Calculated properties

When an O atom (neighbours Ga at 1.91 Å (which has 4 O), Zn at 1.96 Å (4 O), In at 2.24 Å (6 O), In at 2.33 Å (6 O); 2.3 Å from the defect) at an O vacancy (charge +2; the missing O was bonded to 1 In and 2 Ga; nearest metals In at 2.0 Å, Ga at 2.6 Å, Ga at 2.7 Å, Zn at 3.1 Å and Zn at 3.3 Å) in a-InGaZnO (In:Ga:Zn = 2:1:1) is calculated with HSE06 on r²SCAN geometries (remark: such values missed their lab check; a learned potential made the glass; the sign means little, as η is near 1), the quadrupole coupling C_Q of ¹⁷O is 3.64 MHz and the field-gradient asymmetry η is 0.94.